First-principles data

| formula | space group | case | functional | remark | result |
|---|---|---|---|---|---|
| rhombohedral TiHfAlCuO6 | R3 | - | BLYP | doubtful | hole mass (harmonic mean over directions) 5.234 m_e |
| rhombohedral MgCa3LiB3N6 | R-3m | - | DFT-LDA | - | hole mass (harmonic mean over directions) 0.799 m_e |
| CsPbBrCl2 | P4/mmm | - | GGA-PBEsol | - | hole mass (harmonic mean over directions) 0.154 m_e; shear modulus (Hill average) 9.65 GPa; Young's modulus (Hill average) 25.55 GPa; highest zone-centre vibration of the computed cell 124.1 cm⁻¹; Poisson's ratio (Hill average) 0.324; longitudinal speed of sound in a polycrystal 2.904 km/s |
| monoclinic SnGeSi6O16 | C2 | - | PBE+D3(BJ) | doubtful | hole mass (harmonic mean over directions) 2.957 m_e |
| tetragonal Al2LuLaO6 | I-42m | - | r²SCAN | - | hole mass (harmonic mean over directions) 1.137 m_e |
| tetragonal SnHfCaBaO6 | I-4 | - | GGA-PBE | doubtful | hole mass (harmonic mean over directions) 1.607 m_e |
| monoclinic Al2Ga2InP5 | Pm | - | PBE+D3(BJ) | - | hole mass (harmonic mean over directions) 0.287 m_e |
| alpha-MoO3 | Pnma | sheet, 1 layer | DFT-LDA | - | hole mass (harmonic mean over directions) 1.137 m_e |
| tetragonal K2PdCl4 (potassium tetrachloropalladate) | P4/mmm | - | GGA-PBEsol | doubtful | hole mass (harmonic mean over directions) 2.651 m_e |
| La3AlO6 | Cmc21 | - | RPBE | doubtful | hole mass (harmonic mean over directions) 2.774 m_e |
| monoclinic MoWS2Se2 | Cm | freestanding sheet, layer count 1 | SCAN | doubtful | hole mass (harmonic mean over directions) 0.509 m_e |
| tetragonal ZrMg2O4 | I-42d | - | GGA-PBEsol | - | hole mass (harmonic mean over directions) 1.631 m_e; shear modulus (Hill average) 27.28 GPa; Young's modulus (Hill average) 72.74 GPa; elastic constant C11 88.69 GPa; elastic constant C12 55.79 GPa; elastic constant C13 68.72 GPa |
| monoclinic HgMgI4 | P21/m | freestanding sheet, layer count 1 | DFT-LDA | doubtful | hole mass (harmonic mean over directions) 0.901 m_e |
| InGaS3 | R3c | - | optB88-vdW | doubtful: the gap is so narrow that the bands may be inverted | hole mass (harmonic mean over directions) 0.635 m_e |
| rhombohedral ZnPbS2 | R3m | - | GGA-PBEsol | - | hole mass (harmonic mean over directions) 0.690 m_e |
| cubic Li3Na5O4 | P-43m | - | GGA-PBE | doubtful | hole mass (harmonic mean over directions) 1.518 m_e |
| Mg6SeSTe4 | Cm | - | GGA-PBEsol | - | hole mass (harmonic mean over directions) 0.303 m_e; energy of mixing from Mg3SeTe2 and Mg3STe2 in the C2/m structure 0.738 meV/atom |
| monoclinic InBi2SbTe6 | Cm | freestanding sheet, 2-layer stack | PBE+D3(BJ) | - | hole mass (harmonic mean over directions) 0.306 m_e |
| InScAlN3 | Cm | - | LAK | - | hole mass (harmonic mean over directions) 0.769 m_e |
| BiSb5Te9 | Cm | sheet, 1 layer | r2SCAN+D3(BJ) | - | hole mass (harmonic mean over directions) 0.479 m_e |
| monoclinic Cd3Se2S | Cc | - | GGA-PBEsol | - | hole mass (harmonic mean over directions) 0.178 m_e; highest zone-centre vibration of the computed cell 273.6 cm⁻¹; energy of mixing from CdSe and CdS in the F-43m structure 2.726 meV/atom |
| Ge3Sn3N8 | P-6 | - | GGA-PBE | doubtful | hole mass (harmonic mean over directions) 1.918 m_e |
| 3R-MoSe2 | R3m | sheet, 3 layers | TPSS | - | hole mass (harmonic mean over directions) 0.934 m_e |
| rhombohedral NbK3Se4 | R3c | - | r²SCAN | - | hole mass (harmonic mean over directions) 1.173 m_e |